copper dialuminide (CuAl₂) [I4/mcm, No. 140], Mn_Cu + C_i defect complex, θ structure, 96-site cell, d = 2.15 Å, 2 host atoms neighbouring both, C with 4 Al neighbours by DFT-r2SCAN -> minimum C-Al distance 1.95 angstrom